First-principles data

Compound	System	Method	Remark	Fermi-level-independent charge state in the band gap of amorphous In2O3 [e]
missing O atom with H added, near the boundary of amorphous HfO2 on amorphous In2O3	at a depth of 0.6 Å in amorphous In2O3 from interface 1	HISS	one site in one model; shallow levels aren't counted; the passivant doesn't stay bonded at the defect; includes a wider rearrangement of the stack	3